Simulation summary

the Ta_Mo-V_Te defect pair in a free-standing 2H-MoTe2 monolayer was studied in rev-vdW-DF2, where its ground-state charge for electron chemical potential at midgap equals -1 e.

Within r2SCAN+rVV10, one N2 molecule in amorphous organosilicate dielectric (SiCOH) averaging 0.33 methyl groups per silicon atom (simulated as Si30C10O55H30) (at the transition state in the bottleneck of one simulation cell, centered 2.17 Å from the nearest atom of the unperturbed glass, shortest contact N···H 2.44 Å) (remark: the glass is a bond-switching model; what the saddle joins is unconfirmed; the barrier is only a lower bound for its path) is found to have a molecular Bader charge of -0.03 e, a bond distance within the molecule of 1.113 Å, a maximum host-atom displacement of 2.10 Å and a glass-network distortion energy ΔE_dist of 0.29 eV.

Within ωB97M-V//PBE0-D3(BJ), the gas-phase reaction RuCpEt(CO)2 + H2O → RuCp(OH)(CO)2 + C2H6 (remark: not checked against measurements; the barrier from the reactants' complex may be much higher) is found to have a one-step activation enthalpy at 298 K relative to the separated reactants of 219.0 kJ/mol, a ΔG‡ (298 K, 1 bar), one step, relative to separated reactants of 263 kJ/mol, a ΔG‡ (500 K, 1 bar), one step, relative to separated reactants of 294 kJ/mol and a ΔG‡ (700 K, 1 bar), one step, relative to separated reactants of 324 kJ/mol.

Within r2SCAN+rVV10, GaN:Si with compensating cation vacancies, layered hexagonal with the layers fixed flat, cation-site fractions 12.5% Si and 4.17% vacant (zero pressure, one Ga40Si6N48 SQS) is found to have an effective coordination number of Ga of 3.5, a mean bond length of gallium atoms of 1.927 Å, an effective coordination number of Si of 3.8, a mean bond length of silicon atoms of 1.780 Å, an effective coordination number of N of 3.4 and a mean bond length of nitrogen atoms of 1.899 Å.

EtSH adsorbed on bare β-Ga2O3(010) (0.73 intact molecules per nm²) was studied in r2SCAN+rVV10 (remark: not checked against measurements; the surface is metastable, as it has a lower form; at best metastable, as a reacted form is lower in r2SCAN+rVV10), where its ΔE_ads (negative means binding) equals -1.70 eV.

Within r2SCAN-D4//ωB97X-D3(BJ), the gas-phase ion-pair formation e⁻ + GaMeF2 → GaF2⁻ + CH3⁺ + e⁻ (remark: not checked against measurements) is found to have an Eth (thermochemical, 0 K) of 10.46 eV.

The reaction H* + H* → H2(g) (recombinative desorption) at two neighbouring top atoms (Si-H and Si-H) on H-terminated 4H-SiC(0001) (0.98 nm² surface cell) was studied in ωB97M-V//r2SCAN+rVV10 (remark: r2SCAN+rVV10 missed its lab check on barriers; a spin crossing wasn't calculated), where its reaction barrier equals 3.63 eV and its Ea,overall incl. desorption (largest energy increase from any state to a later one) equals 3.65 eV.

Within LAK on r2SCAN geometries, an O atom (bonded to 1 In, 1 Ga and 1 Zn; 2.80 Å from the defect) at an O vacancy holding one H (charge -1; as H on metal; the missing O was bonded to 1 In and 3 Zn; nearest metals Ga at 1.5 Å, In at 1.8 Å, Zn at 2.5 Å, Zn at 2.6 Å and Zn at 3.3 Å) in amorphous In-Ga-Zn oxide (In:Ga:Zn = 1:1:4) (remark: such values missed their lab check; a learned potential made the glass; metals trap two of the electrons, and in HSE06 such forms are almost never as stable as charge +1) is found to have a ¹⁷O quadrupole coupling constant (C_Q) of 4.73 MHz.

Within PBE0-D3(BJ), the gas-phase reaction Ni(C2H4)(CO)3 → Ni(C2H4)(CO)2 + CO (remark: this method missed its lab check) is found to have a bond-breaking enthalpy at 298 K of 67.6 kJ/mol and a ΔS(298 K, 1 bar) for the reaction of 137 J/(mol K).

interstitial F in a stack of amorphous HfO2 sandwiched between TiN(001) electrodes (N = 8.6×10¹³ cm⁻², 1.7 Å from the electrode's outermost plane at interface 1) was studied in HSE06 (remark: one site in one model; includes a wider rearrangement of the stack; not checked against measurements), where its defect formation energy at the electrode Fermi level, referenced to F2 molecules equals -4.13 eV.

Within PBEsol, Ca and Zr co-doped wurtzite Al0.75Sc0.25N (2.08% and 2.08% of cation sites, respectively) (σ = 0, Al34Sc12ZrCaN48 SQS (one configuration), homogeneous P reversal, wurtzite → h-BN-like → inverted wurtzite) (remark: the same calculation in r2SCAN+rVV10 missed its lab check; real films switch at far lower fields) is found to have a homogeneous-switching coercive field from the path's steepest slope, forward of 12.9 MV/cm and an intrinsic coercive field from max. dE/dP along the path, backward switching of 12.0 MV/cm.

Tetrakis(dimethylamido)hafnium adsorbed on a full inhibitor layer of butylphosphonic acid (bound by BuPO3H2 + OH* → PC4H10O3* + H2O; 4.5 per nm²), less one molecule per cell, on hydroxylated monoclinic ZrO2(-111) with 4.5 bridging OH nm⁻² (1.33 nm² supercell) was studied in transition-state theory on optB88-vdW//r2SCAN+rVV10 (remark: not checked against measurements; the reference layer relaxed to a lower form; with estimated vibrations), where its Arrhenius parameter Ea of molecular desorption at 250 °C equals 1.04 eV, its log10 of the rate constant for non-dissociative desorption in s⁻¹ at 150 °C equals 6.7, its log10 of the rate constant for non-dissociative desorption in s⁻¹ at 250 °C equals 9.1 and its log10 of the rate constant for non-dissociative desorption in s⁻¹ at 350 °C equals 10.7.

Ta in place of one Si atom in the top plane of the Si-terminated tetragonal WSi2(112) surface was studied in rev-vdW-DF2 (remark: this method missed its lab check on pure metals), where its substitution energy of Ta for Si relative to bulk Ta and bulk Si equals 1.36 eV and its ΔE_seg (this site minus the equivalent site at 4.4 Å depth) equals -0.16 eV.

Within PBEsol, SrPdIn4 (Cmcm) (r2SCAN structure, axes a < c < b) is found to have a mean Fermi velocity vF of 8.15 ×10⁵ m/s.

gaseous SnO2 (name: tin dioxide) was studied in ωB97M-V//ωB97X-D3(BJ) (remark: not checked against measurements), where its vertical IP equals 11.04 eV, its IP_ad equals 10.79 eV, its EA_vert equals 1.29 eV and its AEA equals 2.36 eV.

Within r2SCAN+rVV10//rev-vdW-DF2, NO* dissociation to N* and O* on the Si-terminated NiSi2(111) surface (remark: the same calculation in rev-vdW-DF2 missed its lab check; the surface itself rearranges) is found to have a forward barrier Ea,fwd, referenced to the adsorbed reactant of 0.40 eV.